## Sr4Mg3Zn2 (space group C2/m), (110) facet, d_slab = 17.0 Å
SG4 results
remark: doubtful: it includes the strain energy of another functional's geometry
specific surface energy: 0.70 J/m^2

## A15 trichromium silicide, Nb_{Si} center, 1 of 8 replaced
LDA results
electronic DOS in a window of about ±0.4 eV centered on the Fermi energy: 0.763 states/eV per atom

## CaRhGeSi2 (space group I4mm)
BLYP results
remark: doubtful: it includes the strain energy of another functional's geometry
enthalpy of formation: -0.46 eV per atom

## MgZrPdZn (space group F-43m), (110) surface, 4.6 Å film
HSE06 results
WF: 3.84 eV

## Ti5In3 (space group P63/mcm), Mg substituting for In, 1 in 12
r2SCAN results
unit cell dimension a: 8.063 angstrom
length of lattice vector c: 5.421 angstrom
average nearest-neighbor distance at the 11-coordinate dopant site: 2.927 angstrom
per-atom volume change ΔV/V_0: -0.158 %

## SrAgGa6 (space group P4/mmm)
HSE06 results
electronic DOS in a window of about ±0.4 eV centered on the Fermi energy: 0.241 states/eV per atom

## Ni4Co8Pd3Pt (space group P3m1)
PBEsol results
polycrystalline longitudinal elastic wave velocity v_l: 5.748 km s⁻¹
polycrystalline shear wave velocity: 3.012 km s⁻¹
Debye temperature derived from elastic moduli: 441.9 K

## YTaN2 (space group Pnma), (010) facet, d_slab = 4.8 Å
r2SCAN+SOC results
remark: doubtful: it includes the strain energy of another functional's geometry
specific surface energy: 2.13 J/m^2

## NiAl5 (space group P4/mmm), (110) facet, d_slab = 7.9 Å
EAM (force field) results
specific surface energy: 1.18 J/m^2

## PdAgSn4 (space group P4/mmm), (101) facet, d_slab = 3.8 Å
r2SCAN results
average distance from each atom to its closest neighbor: 2.753 angstrom
film thickness measured between the outermost atomic centers: 1.744 angstrom
minimum distance between any two atoms: 2.701 angstrom

## SrCa3Rh2Ag2N2 (space group Fmmm)
r2SCAN results
bulk modulus B: 78 GPa

## LaPtPdAl2 (space group P4/nmm), (100) surface, 4.4 Å film
HSE06 results
remark: doubtful: it includes the strain energy of another functional's geometry
specific surface energy: 1.26 J/m^2

## PdAu2Sn4 (space group C2/m), (110) facet, d_slab = 7.8 Å
PBEsol results
WF: 4.35 eV

## berndtite (tin(IV) sulfide) (space group P-3m1), Ta_{Sn} center, 1 of 9 replaced
rev-vdW-DF2 results
remark: doubtful
net magnetic moment of the simulation cell (spin only): 0.396 Bohr magnetons
largest local magnetic moment (spin contribution): 0.113 Bohr magnetons

## Au3NbTe4 (space group P-43m), Bi_{Te} center, 1 of 16 replaced
r2SCAN results
remark: doubtful
substitutional energy: 1.17 eV

## InSbGeTe4 (space group R3m), freestanding sheet, layer count 2
r2SCAN+rVV10 results
remark: doubtful: the gap is so narrow that the bands may be crossed or inverted
computed bandgap energy: 0.11 eV